DFT results

| crystal | symmetry | system | theory | remark | result |
|---|---|---|---|---|---|
| Be+Zr co-substituted rocksalt GaN (cation-site fractions: 8.33% Be, 8.33% Zr) | - | fully relaxed, single Ga40Be4Zr4N48 SQS | DFT (PBEsol) | not checked against measurements | lattice parameter a 4.259 angstrom |
| HfSiO4 | I41/amd | Si on Hf's site next to Si on Hf's site, charge +2, C1 symmetry, local vibrational mode: the 3rd highest of 4 found about its light atoms, in a phonon gap | DFT (r2SCAN) | its lab check passed, but had no case like this; further local modes may be missing | harmonic vibrational wavenumber 741 cm^-1; harmonic vibrational frequency ω after ²⁸Si-to-³⁰Si isotopic substitution of the defect's two Si atoms 735 cm^-1 |
| Si(001) 2x1 (rest of the surface covered with Cl) | - | reaction I* + H* → HI(g) (recombinative desorption) at the two atoms of one dimer (Ge-I and Ge-H), computational cell spanning 2.36 nm^2 | transition-state theory on HSE06-D3(BJ)//r2SCAN+rVV10 with a ωB97M-V cluster correction | r2SCAN+rVV10 missed its lab check on barriers; the products lie above the transition state | base-10 logarithm of the rate constant in s⁻¹ for crossing the activation barrier at 400 °C -0.2; base-10 logarithm of the rate constant in s⁻¹ for crossing the activation barrier at 600 °C 2.9; base-10 logarithm of the rate constant in s⁻¹ for crossing the activation barrier at 800 °C 4.9; base-10 logarithm of the rate constant in s⁻¹ for crossing the activation barrier at 1000 °C 6.3 |
| monoclinic gallium oxide | - | Ga-site Ag, charge 0, spin 1, on the Ga site with 6 O at a mean 2.00 Å, about Cs symmetry, nucleus: O with 2 Ga at 1.83 to 1.93 Å and 1 Ag at 2.11 Å, 2.11 Å from the atom with the most spin, mean of 2 alike | r2SCAN on HSE06 geometries | - | C_Q(¹⁷O) 5.83 MHz; net spin within the atom's Voronoi cell 0.224 electrons |
| germanium dangling bond with two Ge neighbors and one O neighbor, near the interface between Ge(001) and Al2O3 | - | 0.3 Å into the Ge from interface 2, the lower (001) face of Ge against Al2O3, total charge 0, reaction: Ge-H + H2O → Ge-OH + H2 | r2SCAN+rVV10 + transition-state theory with a kT/h prefactor | one path at one site in one model; not checked against measurements | log10(k_f/s⁻¹) with zero-point energy correction at 125 °C -6.2; log10(k_f/s⁻¹) with zero-point energy correction at 400 °C 1.8; log10 of the ZPE-corrected reverse rate constant in s⁻¹ at 125 °C 4.4; log10 of the ZPE-corrected reverse rate constant in s⁻¹ at 400 °C 8.1 |
| amorphous In-Ga oxide (In:Ga = 2:1) | - | O atom (bonded to 4 In; 3.16 Å from the defect) at interstitial H (charge -1; as H on metal; nearest metals In at 2.0 Å, In at 2.0 Å, Ga at 3.0 Å, Ga at 3.2 Å and In at 3.5 Å) | DFT (r2SCAN) | such values missed their lab check; a learned potential made the glass; usually not the lowest form at this charge; includes a lasting rearrangement of the glass | NQCC C_Q for ¹⁷O 1.98 MHz; EFG asymmetry parameter η 0.79 |
| wurtzite aluminum nitride | No. 186 | Al-site Li, charge 0, spin 1, about Cs symmetry, nucleus: N with 3 Al at 1.89 to 1.91 Å and 1 Li at 2.20 Å, with the most spin, mean of 2 alike | r2SCAN on HSE06 geometries | - | C_Q(¹⁴N) 4.89 MHz; net spin within the atom's Voronoi cell 0.671 electrons |
| rutile germanium dioxide | No. 136 | interstitial Pd atom | hybrid DFT (HSE06) | a lower state may be missing; this method missed its lab check on levels | zero-phonon transition energy for electron capture by the q = +3 defect 2.18 eV; lattice relaxation energy for electron capture by the +3 charge state 1.18 eV; average phonon energy ⟨ħω⟩ for electron trapping at a defect of charge +3 73 meV; lower bound on the Huang–Rhys factor S for electron capture in charge state +3 16.2; classical energy barrier to non-radiative electron capture by the defect in charge state +3 0.22 eV; PL peak position for radiative electron capture by the +3 charge state 1.01 eV |
| amorphous multicomponent oxide with In, Ga and Zn cations in a mole ratio of 2:1:1 | - | O atom (bonded to 1 In and 2 Ga; 3.79 Å from the defect) at interstitial H (charge +1; as a hydroxyl; nearest metals Ga at 2.4 Å, Ga at 2.6 Å, Ga at 2.8 Å, In at 3.1 Å and Zn at 3.1 Å) | LAK on r2SCAN geometries | such values missed their lab check; a learned potential made the glass | NQCC C_Q for ¹⁷O 5.65 MHz |
| zinc-blende indium phosphide | No. 216 | Si–H complex (Si_In–H_i), charge +1, spin 1/2, about C3v symmetry, nucleus: P with 4 In at 2.55 to 2.56 Å, 8.67 Å from the atom with the most spin, mean of 3 alike | DD-PBE0 on HSE06 geometries | this charge is never the stable one; the isotropic part lacks core polarization | isotropic hfcc a(³¹P) 28.9 MHz; ³¹P anisotropic hyperfine coupling constant b (A∥ = a + 2b) 4.92 MHz |
| otherwise uncovered (110) surface of InSb | - | reaction AsH3(g) + Cl* → AsH2* + HCl(g) (exchange with a surface group; the molecule's H atom bonds to the surface group's Cl atom, and the rest of the molecule stays on the surface) at a surface In atom, H adsorbed on a neighbouring Sb atom, 1.80 nm² slab cell | rev-vdW-DF2//r2SCAN+rVV10 | not checked against measurements | adsorption energy prior to reaction, negative for binding -0.53 eV; overall reaction energy, from separated reactants to separated products 0.50 eV; energy of reaction from isolated reactants to adsorbed products, before any product desorbs 0.33 eV; desorption energy E_des (gaseous product) 0.17 eV |
| bare m-HfO2(001) surface | - | surface O atom (bonded to 2 Hf, and to C of the adsorbate; level with the adsorbate-free surface's top heavy atom) beside intact adsorbed C2H4, areal coverage of 0.95 per square nanometer | HSE06 ΔSCF on r2SCAN+rVV10 geometries | its lab check passed, but had no case like this; the surface is metastable, as it has a lower form; a bond of the surface opens | BE(O 1s) relative to E_vac of the surface prior to adsorption (single-line experimental calibration) 537.06 eV; O 1s chemical shift referenced to the substrate's own O 1s line 1.02 eV |
| zirconium silicate (ZrSiO4) | No. 141 | F–vacancy complex (F_O–V_O), charge -2, spin 1/2, about Cs symmetry, nucleus: Zr with 6 O at 2.11 to 2.33 Å and 1 F at 2.26 Å, 3.38 Å from the atom with the most spin | DD-PBE0 on HSE06 geometries | hardly checked against measurements for such a metal; much of the isotropic part may be the PAW potential's error; the isotropic part is numerically unsure by about 3 MHz; the orbital term is left out, and may be large; the isotropic part lacks core polarization | isotropic component of the ⁹¹Zr hyperfine tensor 11.2 MHz |
| α-cristobalite SiO2(101) with 4.9 single silanols per nm² | - | band of the bend of CH bonded to two C and Hf (mixed with the Si-O stretch of OH bonded to Si; the 4th highest in wavenumber of 5 such; 5 modes per cell) at the reacting site after the step O-Hf(C5H5)2Cl* + H2O → O-Hf(C5H5)2(OH)* + HCl (earlier: HfCp2Cl2 binds at O-H and loses Cl as HCl), 1.6 nm² cell | rev-vdW-DF2 | such values missed their lab check in r2SCAN+rVV10; the product may have lower forms | ω_harm (intensity-weighted mean) 916 cm^-1 |
| amorphous multicomponent oxide with In, Ga and Zn cations in a mole ratio of 1:4:1 | - | O atom (neighbours Ga at 1.93 Å (which has 4 O), Ga at 1.94 Å (4 O), In at 2.33 Å (5 O), In at 2.41 Å (5 O); 2.8 Å from the defect) at an O vacancy (charge +2; the missing O was bonded to 3 Ga; nearest metals Ga at 1.7 Å, Ga at 2.3 Å, Ga at 2.3 Å, Ga at 3.4 Å and Ga at 3.6 Å) | LAK with a full core hole on r2SCAN geometries | such values missed their lab check; a learned potential made the glass | O K-edge XANES onset shift (same atom, with defect minus without) -0.45 eV; O K-edge XANES centroid shift (same atom, with defect minus without) -0.46 eV |
| hydrogen-terminated 4H-SiC(000-1) with one C-H bond per top-layer C atom | - | etch step (*Si)3CH + HF(g) → (*Si)3CF + H2(g) (HF replacing H), lateral cell size: 0.98 nm² | HSE06-D3(BJ)//r2SCAN+rVV10 | r2SCAN+rVV10 missed its lab check on barriers; on the hexagonally stacked one of this polytype's two terraces | activation energy E_a with respect to the adsorbed reactant state 4.29 eV; transition state energy E_TS referenced to the free reactants 4.10 eV; E(TS) − E(adsorbed products) 2.62 eV |
| ferroelectric orthorhombic (Pca2_1) ZrO2 with 3.12% uncompensated oxygen vacancies (per O site) | - | lattice-matched to the (111) plane of the polar phase at 0% biaxial strain, in its own lowest-energy orientation, Zr32O62 supercell | DFT (r2SCAN) | not checked against measurements | energy difference from the polar Pca2_1 film, E − E_film(Pca2_1) 0.0 meV per formula unit |
| Mo2N | I41/amd | free-standing 1.12 nm thick (101) film, 18 atomic layers, both faces Mo-terminated and cut 0.94 Å above the next Mo/N layer, 300 K, current along [010], by projection on atomic spheres | DFT (r2SCAN) | - | fraction of the ballistic conductance carried by layer 1 from the top (Mo) 11.6 %; fraction of the ballistic conductance carried by layer 2 from the top (Mo) 6.0 %; fraction of the ballistic conductance carried by layer 3 from the top (N) 1.6 %; fraction of the ballistic conductance carried by layer 4 from the top (N) 0.8 %; fraction of the ballistic conductance carried by layer 5 from the top (Mo) 6.2 %; fraction of the ballistic conductance carried by layer 6 from the top (Mo) 7.0 % |
| amorphous InZnO_x (In/Zn = 1/5) | - | Zn atom (bonded to 4 O at 1.93 to 2.11 Å), defect-free, melt-quenched sample 5 | DFT (r2SCAN) | such values missed their lab check; a learned potential made the glass | zinc-67 quadrupolar coupling C_Q 21.5 MHz; EFG asymmetry parameter η 0.88 |
| gas-phase dissociation NbCl4(NHtBu) → NbCl4 + NHtBu | - | - | ωB97M-V//ωB97X-D3(BJ) | not checked against measurements | 0 K bond dissociation energy 2.55 eV |
| Ge4SeS3 | P-1 | As on Se's site, an ordered alloy | hybrid DFT (HSE06) | - | minimum As–Ge interatomic distance in charge state 0 2.49 angstrom; off-center displacement of As (charge state 0) 0.10 angstrom; minimum As–Ge interatomic distance in charge state -1 2.51 angstrom; off-center displacement of As (charge state -1) 0.14 angstrom |
| amorphous InGaO_x (In/Ga = 1/2) | - | O atom (bonded to 2 Ga; to 1 In and 2 Ga without the defect; 3.69 Å from the defect) at an O vacancy holding one H (charge +1; as H on metal; the missing O was bonded to 2 In and 1 Ga; nearest metals Ga at 1.9 Å, In at 2.7 Å, Ga at 3.0 Å, Ga at 3.2 Å and In at 3.2 Å) | DFT (r2SCAN) | not checked against measurements; a learned potential made the glass; without the cell's charged background, about 0.2 eV higher per unit of positive charge; with the core hole its sign may differ | initial-state ΔBE(O 1s) vs. the O mean in the defect-free film -0.08 eV; change in the atom's initial-state O 1s binding energy on introducing the defect -0.40 eV |
| amorphous GaZnO_x (Ga/Zn = 1/1) | - | O atom (bonded to 3 Ga and 1 Zn; to 2 Ga and 1 Zn without the defect; 3.81 Å from the defect) at interstitial H (charge -1; as a hydroxyl; nearest metals Zn at 2.6 Å, Ga at 2.6 Å, Zn at 2.7 Å, Zn at 2.8 Å and Ga at 2.9 Å) | HSE06 on r2SCAN geometries | such values missed their lab check; a learned potential made the glass; metals trap two of the electrons | NQCC C_Q for ¹⁷O 1.59 MHz |
| a Ge vacancy near the interface of SiO2 on Si0.5Ge0.5(001) strained to Si | - | 9.0 Å into the Si0.5Ge0.5 from interface 2, at a site bonded to 2 Ge + 2 Si | hybrid DFT (HSE06) | one site in one model; one charge is only metastable; a nearby site is lower; a lower state of another sort isn't counted; this method missed its lab check | E_t − E_v (+1/0), Si0.5Ge0.5 -0.28 eV; conduction band minimum of Si0.5Ge0.5 minus the (+1/0) charge transition level 1.02 eV; Fermi level above the amorphous SiO2 VBM at which charge states +1 and 0 have equal formation energy 4.42 eV; E_CBM(a-SiO2) − ε(+1/0) 3.05 eV |
| bare hexagonal-structure La2O3(0001) slab | - | band of the La-O stretch of O bonded to Hf and two La (mixed with the Hf-Cl stretch of Cl bonded to Hf; one mode per cell) at the reacting site after the step HfCl4 → HfCl3* + Cl*, slab model with a cell area of 1.2 nm² | r2SCAN+rVV10 | other bonds also changed, which the equation doesn't show; the product may have lower forms; less sure, as it couples to atoms that were held | assigned motion's contribution to the vibrational band 56 % |
| additional O atom in a-NbN | - | averaged over supercells, no ZPE correction | PBEsol on rescaled r2SCAN geometries | not checked against measurements; a most stable site has a host atom moved to another place, and a lower one may have been missed; a cell of the glass isn't fully settled; a learned potential made the glass | absorption energy per atom at the most stable site relative to triplet-state O2 gas -3.96 eV |
| reaction Rh(EtCp)(cod)* → Rh(cod)* + (EtCp)* on Rh(211) precovered with 7.3 CO per nm² | - | 1.78 nm² cell, cod: 1,5-cyclooctadiene | optB88-vdW//rev-vdW-DF2 | the same calculation in rev-vdW-DF2 missed its lab check on clean surfaces' barriers | reaction barrier measured from the adsorbed reactant 0.68 eV; TS energy vs. gas-phase reactant -1.41 eV |
| amorphous InGaO_x (In/Ga = 1/5) | - | O atom (bonded to 1 In and 2 Ga; 3.30 Å from the defect) at an O vacancy with two H 3.9 and 4.1 Å away (charge 0; as two H on metals; the missing O was bonded to 3 Ga; the metals nearest to the vacant site are Ga at 2.1 Å, Ga at 2.1 Å, Ga at 2.8 Å, Ga at 2.9 Å and Ga at 2.9 Å) | DFT (r2SCAN) | not checked against measurements; a learned potential made the glass; includes a lasting rearrangement of the glass; with the core hole its sign may differ | initial-state ΔBE(O 1s) vs. the O mean in the defect-free film 0.03 eV; change in the atom's initial-state O 1s binding energy on introducing the defect -0.21 eV |
| fcc Al Σ9 (221)/[1-10] symmetric tilt GB with Bi substituted for Al | - | one Bi atom per 0.48 nm² of GB area, tension normal to the GB at 0 K, lateral lattice parameters fixed, 80-site bicrystal, minimum width 5.6 Å, GB spacing 14 Å, strain relative to the length of the clean bicrystal | DFT (r2SCAN) | a rearranged structure's, as it gave way in part first, so it may depend much on the loading steps | d_Al–Al, most-stretched bond, at σ_max 6.29 angstrom; largest empty-sphere radius at the maximum stress, measured to nuclear centres 3.3 angstrom; maximum sideways shift between adjacent atoms at the stress peak 2.8 angstrom |
| reaction SiH(SiH3)2-SiH3 + HF (Si-Si cleavage, aqueous, Si cluster model) | - | associative attack at 1 molar etchant, with 4 more water molecules included explicitly | LC-ωPBE-D3(BJ)/SMD//B3LYP-D4 | this method missed its lab check | Gibbs free energy of the reactant complex relative to the separated reactants at 25 °C 29.6 kJ mol⁻¹; free energy of TS1 with respect to the isolated reactants at 25 °C (Si–F formation with 2 H transfers) 89.7 kJ mol⁻¹; free energy ΔG of the reaction intermediate referenced to infinitely separated reactants (adduct, 25 °C) 87.6 kJ mol⁻¹; G_TS2 − ΣG(isolated reactants) at 25 °C (cleavage of the Si–Si bond and transfer of H) 134.5 kJ mol⁻¹; Gibbs energy ΔG of the post-reactive complex relative to the reactants at infinite separation (25 °C) -22.4 kJ mol⁻¹ |
| protonolysis reaction Ga(CH3)2F(g) + HF(g) → Ga(CH3)F2(g) + CH4(g) | - | - | ωB97X-D3(BJ) | - | ΔS‡(298 K, 1 bar) relative to separated reactants on the singlet surface -142.7 J/(mol K); ZPE(TS) − ΣZPE(isolated reactants) for the singlet path -0.4 kJ mol⁻¹ |
| amorphous InZnO_x (In/Zn = 5/1) | - | O atom (neighbours In at 2.13 Å (which has 5 O), In at 2.16 Å (5 O), In at 2.20 Å (6 O), In at 2.42 Å (6 O); 3.38 Å from the defect) at an O vacancy holding two H (charge 0; as two H on metals; the missing O was bonded to 2 In and 1 Zn; nearest metals Zn at 2.0 Å, In at 2.2 Å, In at 2.5 Å, Zn at 2.7 Å and In at 3.5 Å) | LAK on r2SCAN geometries | such values missed their lab check; a learned potential made the glass; includes a lasting rearrangement of the glass | NQCC C_Q for ¹⁷O -1.78 MHz; EFG asymmetry parameter η 0.59 |